According to r2SCAN+rVV10, the band of the bend of OH bonded to Hf and Si (the lower in wavenumber of 2 such; one mode per cell) at the reacting site before the step Hf-O-H* + InMe3 → Hf-O-InMe2* + CH4 (earlier: HfCl4 binds at O-H and loses Cl as HCl, then H2O replaces the grafted group's Cl with OH, releasing HCl (three times)) on α-cristobalite SiO2(101) surface with 4.9 single silanol groups per nm² (1.6 nm² cell) (remark: not checked against measurements; less sure, as it couples to atoms that were held) has an IR intensity per cell with the field normal to the surface of 16 km/mol.